Calculated properties

At the G0W0 from r²SCAN (with r²SCAN's spin-orbit coupling added) level, Cd2Al4S7 (Fmm2) shows a computed minimum direct band gap (G0W0+SOC) of 3.29 eV and a computed energy of the minimum direct gap above Eg in G₀W₀ with SO coupling of 0.12 eV. According to DFT (PBEsol), Au₃CuTi₄ (P4mm) has a G-modulus of 69 GPa and an E of 182 GPa. At the DFT (PBEsol) level, Ca2IrGe3 (P6/mmm) shows a bulk modulus K of 64 GPa. According to HSE06 hybrid DFT, ZrGaF₇ (P2₁) has a computed E_gap of 8.28 eV.